Calculated properties

Ga–O bond-breaking reaction of the Ga2O3 model cluster Ga(OH)2(H2O)-OGa(OH)2(H2O) with HO2⁻ (O–O bond retained) in water, with 3 extra explicit water molecules and 1 M etchant, route where the new group first attaches to the metal / LC-ωPBE-D3(BJ)/SMD//B3LYP-D4 (remark: this method missed its lab check; includes the metal's uptake of water; the metal may hold too few waters; forms with a further bridge, which can be much lower, were left out) / free energy of the pre-reaction complex with respect to the isolated reactants at 25 °C -49.4 kJ mol⁻¹ / relative Gibbs energy of TS1 (Ga-O formation, 25 °C, separated reactants taken as zero) -2.9 kJ mol⁻¹ / free energy of intermediate 1 (bond not yet cleaved, new ligand other than water bound to the metal) at 25 °C with respect to the separated reactants -16.9 kJ mol⁻¹ / G(TS2) − G(separated reactants) for H transfer at 25 °C -17.8 kJ mol⁻¹ / G(INT2) − G(separated reactants) at 25 °C (bond intact, new non-aqua ligand on the metal) -20.8 kJ mol⁻¹ / G_rel of the 3rd TS (2 H transfers, T = 25 °C, separated reactants as reference) -15.6 kJ mol⁻¹
gaseous SiHF2I⁻, doublet, anion of: difluoroiodosilane / ωB97X-D3(BJ) / Si–H separation 1.500 Å / shortest distance from the central silicon atom to a ligand fluorine atom 1.634 Å / largest Si–F separation between centre and ligand 1.666 Å / Si–I separation 2.826 Å / θ_F-Si-F 98 deg / minimum F-Si-H angle 100 deg
wurtzite AlN with Gd on 16.7% of the cation sites, (0001) film at 0% biaxial strain, one quasi-random Al40Gd8N48 cell / r2SCAN+rVV10 (remark: this method missed its lab check) / ion-clamped dielectric constant perpendicular to c 4.85 / high-frequency relative permittivity ε∞ along c 4.97
amorphous HfO2 with 6.7 OH groups/nm², C atom (bonded to 2 H and 2 C; one of 2 alike) of intact adsorbed BuOH, coverage 0.84 × 10¹⁴ cm⁻² / r2SCAN on r2SCAN+rVV10 geometries (remark: one small patch, and a learned potential made the glass) / C Bader charge (ground state) 0.06 e / q_Bader(C) with the core hole (hole charge included) -1.08 e / increase in the adsorbate's Bader electron population with the core hole (an overestimate of the charge transfer) 0.10 / initial-state ΔBE(C 1s) range across like atoms (max − min) 0.07 eV